Calculated properties

HSE06 gives V_O + H near the interface of a-HfO$_{2}$ on a-Al$_{2}$O$_{3}$ (at a depth of 0.9 Å in amorphous HfO$_{2}$ from interface 1) (remark: one site in one model; the passivant doesn't stay bonded at the defect; includes a wider rearrangement of the stack; this method missed its lab check) an E(+3/+1) − E$_{V}$, with E$_{V}$ of amorphous HfO$_{2}$ of 3.18 eV. PBE0-D4//rev-vdW-DF2 gives the sublimation 1/3 Cu3(C9H15N2)3(s) → CuC9H15N2(g) (C9H15N2 has SMILES CC(C)c1cc(C(C)C)[n-]n1) (molecular solid crystallizing in P21/c, primitive cell containing 4 formula units) (remark: the same calculation in rev-vdW-DF2 missed its lab check on differences between like compounds) an electronic sublimation energy (no vibrational corrections) of 346.3 kJ/mol and a ΔH$_{subl}$ at 298 K (est., static energy less 2RT) of 341.3 kJ/mol. r²SCAN gives an O atom (bonded to 2 Ga and 1 Zn; 3.28 Å from the defect) at interstitial H (charge -1; as a hydroxyl; nearest metals Ga at 2.5 Å, Zn at 2.6 Å, Ga at 2.7 Å, Zn at 2.8 Å and Ga at 3.0 Å) in amorphous Ga-Zn oxide (Ga:Zn = 5:1) (remark: such values missed their lab check; a learned potential made the glass; metals trap two of the electrons) a ¹⁷O C_Q of 5.77 MHz and a quadrupole asymmetry parameter η of 0.42. PBEsol ΔSCF on r²SCAN+rVV10 geometries gives a Cl atom (in Cl3Ti; bonded to Ti) of the adsorbed product of the step O-H* + TiCl4 → O-TiCl3* + HCl on hydroxylated (0001) surface of hexagonal La$_{2}$O$_{3}$ with 10.0 OH groups per nm² (adsorbed at a surface density of 0.83 × 10¹⁴ per cm²) (remark: its lab check passed, but had no case like this; one of several forms of this termination; the surface is metastable, as it has a lower form; the product may have lower forms; a little less sure, as it converged slowly) a binding energy E$_{b}$ of the chlorine 2p3/2 level with respect to the vacuum level of the surface without adsorbates (calibrated to one measured line) of 201.63 eV. r²SCAN predicts that Sc on Mg's site next to interstitial H in MgO (Fm-3m) (charge 0, atom: Mg with 1 H at 1.82 Å and 6 O at 2.08 to 2.28 Å, 1.8 Å from the defect) has a net Bader charge on Mg in the ground state of 1.67 e and a Bader charge difference Δq of Mg (defective minus pristine crystal) of 0.00 e. DD-RSH-CAM predicts that a Zn interstitial (Zn$_{\mathrm{i}}$) in trigonal tellurium (remark: an unsure finite-size correction; a lower state may be missing; spin-orbit coupling matters here, and is left out; a charge may not be stable; this method missed its lab check) has a (2+/0) level's depth below the conduction band minimum of 0.12 eV. r²SCAN predicts that an Ga3≡As• dangling bond near the HfO$_{2}$/GaAs(110) interface (1.3 Å into the GaAs from interface 1, the upper (110) face of GaAs against HfO2, total charge +1, reaction: As-H + H in a bond of the channel → bare As + H2) (remark: one path at one site in one model; the bonds that change differ from those named; the products have a lower arrangement; only H's modes are counted; not checked against measurements) has a change in forward barrier height due to zero-point energy, for hydrogen of -0.119 eV, a ΔZPE of the forward barrier for D of -0.084 eV, a ZPE(transition state) − ZPE(final state) for hydrogen of -0.132 eV, a ZPVE correction to the reverse reaction barrier with D of -0.093 eV, a ΔE$_{ZPE}$ (reaction, H) of 0.013 eV and a ΔZPE of reaction for D of 0.009 eV. harmonic transition-state theory on optB88-vdW//rev-vdW-DF2 gives the reaction Ir(CH2CHCH2)(CO)3* → Ir(CH2CHCH2)(CO)2* + CO* on Ir(111) precovered with 3.1 CH2CHCH2 per nm² (1.61 nm² cell) (remark: the same calculation in rev-vdW-DF2 missed its lab check on clean surfaces' barriers; may be too fast, as any rise to the separated fragments isn't counted) a decadic logarithm of the reactive sticking coefficient at 300 °C in the absence of blocking by the layer of 0.0.